Calculated properties

At the r²SCAN+rVV10 level, the reaction Ta-O + H2O → Ta-OH + H-O of one molecule with one Ta-O bond in amorphous-phase Ta2O5 (at one 1.85 Å bond picked for a low transition state, with the attacked Ta bonded to 5 O, and the leaving O to 2 Ta at an angle of 134° to the bond, in the product) (remark: a learned potential made the glass; other bonds change too; the attacked bond doesn't fully break) shows a q_Bader(attacked Ta) of 2.96 e, an AIM charge on the departing oxygen atom of -1.26 e, a Bader charge q of the O from the incoming molecule of -1.31 e and a partial charge (Bader) on the transferred H of 0.65 e.

At the r²SCAN-D4/SMD//B3LYP-D4 level, the aqueous cleavage of the Si-O bond of Si(OSiH3)2(NH2)-OSiH3 (a cluster model of silicon oxynitride) by HF (3 further explicit waters, etchant at 1 mol/L, associative path) (remark: this method missed its lab check) shows a ΔG_RC relative to isolated reactants (T = 25 °C) of 16.4 kJ/mol, a Gibbs free energy of the first transition state (Si-F bond formation) relative to the separated reactants at 25 °C of 23.9 kJ/mol, a Gibbs free energy of the first intermediate (adduct) relative to the separated reactants at 25 °C of -29.1 kJ/mol, a Gibbs free energy of TS2 (Si–O bond formation) relative to the separated reactants at 25 °C of -5.6 kJ/mol, a Gibbs free energy change from the separated reactants to the second intermediate, an adduct, at 25 °C of -19.2 kJ/mol and a ΔG(TS3, 3 H transfers) vs. separated reactants at 25 °C of 1.8 kJ/mol.